With r2SCAN + Landauer transport, we obtain for H at the (10-13)[1-210] symmetric tilt boundary in hexagonal close-packed Ru (interstitial, 1.5 solute atoms per nm²) (remark: this method missed its lab check on pure metals' clean boundaries; may not be converged) an impurity-induced excess boundary resistance (resistance × area) of 0.004 fΩ m², a resistance-area product of 0.322 fΩ m², an average reflection probability R of 36.2 % and a ballistic Landauer conductance per unit area of 1.124 ×10¹⁵ S/m². With optB88-vdW//rev-vdW-DF2, we obtain for the surface reaction Mo(NH)F4(ads) → Mo(NH)F3(ads) + F(ads) on the Mo/N-terminated (001) plane of β-Mo2N (remark: the same calculation in rev-vdW-DF2 missed its lab check) an activation energy from the adsorbed reactant of 0.59 eV. With ωB97X-D3(BJ), we obtain for gaseous Rh(CH2CHCH2)2(NH2NH) a total dipole moment of 2.15 D. Calculations on B interstitial in an Ru(0001)/amorphous HfO2/Ru(0001) stack (1.5 Å from the electrode's outer plane at interface 1, 10.5×10¹³ per cm²) with DFT-r2SCAN (remark: one site in one model; not checked against measurements) yield a formation energy at the electrode's Fermi level (against α-rhombohedral B) of -1.09 eV. With r2SCAN + T-matrix and Boltzmann transport, we obtain for H(C) in diamond (C) (charge -1, 2 unpaired electrons, H relaxed off the site, no free-carrier scattering) (remark: this method missed its lab check on dopants that give free carriers; leaves out scattering by the defect's spin or reorientation) a defect density threshold for 10% suppression of κ_ph at T = 300 K of 2.4e+18 per cm³ and a defect density threshold for 50% suppression of κ_ph at T = 300 K of 3.4e+19 per cm³. With ωB97M-V//ωB97X-D3(BJ), we obtain for gas-phase elimination of an atomic oxygen anion from BOI⁻ to leave BI (remark: not checked against measurements) an energy change on dissociation at 0 K of 7.76 eV. Calculations on the reaction Ni(acac)* + H* → Ni* + Hacac* on Si-terminated NiSi2(111) (Hacac: acetylacetone (enol), acac: acetylacetonate) with harmonic transition-state theory on RPBE//rev-vdW-DF2 (remark: the barrier may be far too high, as the path may not begin at the reactant's lowest pose; only an estimate, as no saddle converged) yield a log10 of the forward rate constant in site⁻¹ s⁻¹ at 200 °C and unit coverages of 2.2, a log10 of the forward rate constant in site⁻¹ s⁻¹ at 300 °C and unit coverages of 4.5, a log10 of the forward rate constant in site⁻¹ s⁻¹ at 400 °C and unit coverages of 6.0 and a log10 of the reverse rate constant in s⁻¹ at 300 °C, per site at unit coverages of 8.8. Calculations on the gas-phase reaction BHI2 → BI + HI with rev-vdW-DF2//PBE0-D3(BJ) (remark: not checked against measurements) yield a ΔH_rxn at 298 K of 335.0 kJ mol⁻¹. With rev-vdW-DF2, we obtain for BN on the Al/Co-terminated (110) surface of CoAl a net Bader charge of the adsorbate of -1.45 e, a work function change upon adsorption at one adsorbate per 0.91 nm² of 0.07 eV and a highest harmonic wavenumber of the adsorbate of 1250 cm⁻¹. With DFT-HSE06, we obtain for polar orthorhombic (Pca21) HfO2 with Al on 6.25% of the cation sites, Sc on 6.25% of the cation sites and compensating vacancies on 3.12% of the O sites (stress-free, one quasi-random Hf28Al2Sc2O62 cell) (remark: not checked against measurements; the polar phase is strongly distorted) an a lattice parameter of 5.208 angstrom, a b-axis lattice parameter of 5.036 angstrom and a lattice constant c of 5.055 angstrom. Calculations on an isolated system of one neutral phosphorus atom and one neutral tellurium atom (lowest electronic state found, head-on collision, by centre-of-mass energy) with scalar-relativistic PBE0 (remark: not checked against measurements) yield a turning-point distance for a collision energy of 1000 eV of 0.569 angstrom and a turning-point distance for a collision energy of 3000 eV of 0.3827 angstrom. Calculations on Ti(NH)Br3* → TiBr3* + NH* on N/Ti-terminated TiN(100) with harmonic transition-state theory on optB88-vdW//rev-vdW-DF2 (remark: the same calculation in rev-vdW-DF2 missed its lab check on barriers) yield a base-10 logarithm of the forward reaction rate constant in s⁻¹ at 200 °C of -13.6, a base-10 logarithm of the forward reaction rate constant in s⁻¹ at 300 °C of -8.8, a base-10 logarithm of the forward reaction rate constant in s⁻¹ at 400 °C of -5.5 and a log10 of the reverse rate constant in s⁻¹ at 300 °C, per site at unit coverages of 6.9.